Simulation summary

Crystal & Symmetry & System & Method & Result \\
\hline
diamond cubic silicon & - & N-N pair (N_Si–N_i), charge 0, C2 symmetry, local vibrational mode: the highest of 4, shared by the defect's N and N & r2SCAN meta-GGA & kinetic energy distribution (KED) fraction for one of the two N atoms in the defect 0.43; proportion of the vibrational mode's kinetic energy carried by the other atom of the defect's N pair 0.42; mode KE fraction on one Si at 1.79 Å from defect N (higher of 2 values) 0.06; lower of the kinetic energy distribution (KED) fractions for the 2 silicon atoms 1.79 Å from the defect's nitrogen 0.06; mode KE fraction on one Si (1.77 Å from defect N) 0.03; angle between ⟨110⟩ and the displacement of one of the two N atoms in the defect 18 ° \\
4H-silicon carbide & P6_3mc, No. 186 & C-Ge pair (C_Si–Ge_Si), 4H polytype, charge 0, Cs symmetry, local vibrational mode: the 2nd highest of 4, mainly a stretch of C-C, in a phonon gap & r2SCAN meta-GGA & E_kin(atom)/E_kin(mode) for one C at 1.66 Å from the defect C 0.31; mode KE fraction on C at 1.68 Å from the defect C (maximum over 2 such atoms) 0.12; fraction of the mode's kinetic energy on a C atom 1.68 Å from the defect C (smaller fraction of 2 such atoms) 0.12; mode kinetic energy fraction on the defect C 0.11; E_kin(atom)/E_kin(mode) for one C at 1.69 Å from the defect C 0.08 \\
α-quartz SiO2 & P3221 & F on O's site next to interstitial F, charge 0, C1 symmetry, local vibrational mode: the highest of 2, mainly a stretch of Si-F, in a phonon gap & r2SCAN meta-GGA & fraction of the mode's kinetic energy on the defect F atom that is closer to its nearest Si 0.41; mode KE fraction on one Si (1.58 Å from defect F) 0.34; E_kin(atom)/E_kin(mode) for the defect F farther from its nearest Si 0.08; mode KE fraction on one Si (1.59 Å from defect F) 0.07; angle of the mode eigenvector to the c axis at the defect fluorine atom lying closer to its nearest silicon neighbour 61 ° \\
β-silicon nitride & P6_3/m, No. 176 & B-C pair (B_Si–C_N), charge +2, C1 symmetry, local vibrational mode: the 2nd highest of 3 & r2SCAN meta-GGA & mode kinetic energy fraction on the defect B 0.52; squared amplitude of the normalised mass-weighted eigenvector on one N atom at a distance of 1.47 Å from the defect B 0.21; squared amplitude of the normalised mass-weighted eigenvector on one N atom at a distance of 1.48 Å from the defect B 0.07; squared amplitude of the normalised mass-weighted eigenvector on one N atom at a distance of 1.52 Å from the defect B 0.03; angle between the c axis and the displacement of the defect B atom 69 ° \\